rev-vdW-DF2 predicts that c-CH<sub>2</sub>CH<sub>2</sub>CHCHCH<sub>2</sub>CHCHCH/Cu(111) (remark: this method missed its lab check) has a formation energy referenced to gas-phase CH<sub>4</sub> and H<sub>2</sub> of 8.10 eV. r2SCAN gives an interstitial H2O (molecular or as 2 OH) in a-In-Ga-Zn-O with In:Ga:Zn = 2:1:2 (at a site beside a void where it rests at charge 0 as two hydroxyls, with O bonded to In at 2.11 Å, In at 2.22 Å, and O bonded to Ga at 1.85 Å, In at 2.16 Å, Fermi level at the conduction band minimum, against water vapour) (remark: a learned potential made the glass; not checked against measurements, and a related check on crystals missed; without dispersion; one site in one model) an E^f (q = 0) of -1.00 eV.